| crystal | space group | functional | ratio of absorption cross-section to particle volume for a small sphere suspended in water at wavelengths of 400 to 700 nm [μm²/μm³] | ratio of absorption cross-section to particle volume for a small sphere suspended in water at wavelengths of 700 to 1350 nm [μm²/μm³] |
|---|---|---|---|---|
| La2Ni6AlSi | C2/m | DFT-r2SCAN | 19 | 4.3 |